{"compound": "CdPd2Gd2", "space_group": "P4/mbm, #127", "method": "r2SCAN meta-GGA", "net magnetic moment [μB per atom]": 0.00}
{"compound": "KPbSnBr6", "space_group": "P-31c", "method": "r²SCAN+rVV10", "net magnetic moment [μB per atom]": 0.11}
{"compound": "AgK3F6", "space_group": "P21/c, #14", "method": "r2SCAN meta-GGA", "net magnetic moment [μB per atom]": 0.20}
{"compound": "LiEuAs2O7", "space_group": "P1", "method": "r2SCAN meta-GGA", "net magnetic moment [μB per atom]": 0.55}
{"compound": "NpTl5S5", "space_group": "P-1, #2", "method": "r²SCAN+rVV10", "net magnetic moment [μB per atom]": 0.00}
{"compound": "ordered V3Ga0.5Al0.5", "space_group": "Pm-3, #200", "method": "r2SCAN meta-GGA", "net magnetic moment [μB per atom]": 0.00}
{"compound": "PuRb2Cs3F9", "space_group": "P-3m1, #164", "method": "r2SCAN meta-GGA", "net magnetic moment [μB per atom]": 0.27}
{"compound": "Ni2CoP", "space_group": "Pnma, #62", "method": "r2SCAN meta-GGA", "net magnetic moment [μB per atom]": 0.43}
{"compound": "CoTi5", "space_group": "P63/mmc, #194", "method": "r2SCAN meta-GGA", "net magnetic moment [μB per atom]": 0.02}
{"compound": "RuI3Br", "space_group": "P21/m", "method": "r²SCAN+rVV10", "net magnetic moment [μB per atom]": 0.00}
{"compound": "CuZn3O(PO4)2", "space_group": "C2/m", "method": "r2SCAN meta-GGA", "net magnetic moment [μB per atom]": 0.00}
{"compound": "YBCO6.5", "space_group": "Fmmm, #69", "method": "r²SCAN+U", "net magnetic moment [μB per atom]": 0.00}